monoclinic PdAgCo2 (P21/m) by HSE06 hybrid DFT => DOS near EF (about ±0.2 eV) 0.281 states/eV per atom, spin polarization around the Fermi energy -30.79 %, maximum local spin moment 2.219 μ_B
rhombohedral MoNb (R-3m) by r2SCAN meta-GGA => average volume per atom 17.2 Å³ per atom